First-principles data

the first transition state in the aqueous cleavage of the Si-H bond of Si(SiH3)(OH)2-H (a cluster model of silicon) by water (helped by H3PO4) (3 further explicit waters, etchant at 1 mol/L, associative path; at this point: Si-O forms and H transfer) was studied in B3LYP-D4/C-PCM, where its silicon–hydrogen separation along the bond to the leaving group equals 1.486 Å, its absolute value of the imaginary frequency equals 283 cm^-1, its Si···O distance for the bond being formed equals 1.997 Å and its entering group–reaction centre–leaving group angle equals 85 deg.
Within ωB97X-D3(BJ), the transition state of the gas-phase protolysis SiH3N(CH3)2 + HBr → SiH2BrN(CH3)2 + H2 (singlet path) is found to have a r_Si–H (breaking bond) of 1.76 Å, an order of the breaking silicon-hydrogen bond from Mayer analysis of 0.35, a r_H–Br (breaking bond) of 1.94 Å, an order of the breaking hydrogen-bromine bond from Mayer analysis of 0.23, an incipient Si–Br bond distance of 2.74 Å and a Si–Br Mayer bond order (forming bond) of 0.52.
the intermediate in the aqueous oxidation of the Si-H bond of SiH3-H by H2O2 with NH3 (3 further explicit waters, etchant at 1 mol/L, its parts already together, multistep oxidation; at this point: adduct) was studied in B3LYP-D4/C-PCM, where its silicon–hydrogen separation along the bond to the leaving group equals 1.496 Å, its new Si–O bond length equals 2.049 Å and its ∠(new bond, bond to LG) equals 78 deg.
Within B3LYP-D4/C-PCM, the transition state in the aqueous oxidation of the Si-H bond of SiH(SiH3)2-H (a cluster model of silicon) by H2O2 (no further explicit waters, etchant at 1 mol/L, one-step oxidation; at this point: Si-O forms, H-O forms, Si-H breaks and O-O breaks) is found to have a silicon–hydrogen separation along the bond to the leaving group of 1.524 Å, an absolute value of the imaginary frequency of 462 cm^-1, a Si···O distance for the bond being formed of 2.029 Å and an entering group–reaction centre–leaving group angle of 62 deg.